Computed values

InB5P2Sb4 [P3m1] was studied in DFT (LDA), where its electronic density of states near the Fermi level (within about 0.4 eV) equals 0.088 states/eV per atom.
Within optB88-vdW, GaB4N5 [R3m] is found to have a calculated smallest valence-to-conduction band gap at the same k-point of 3.030 eV.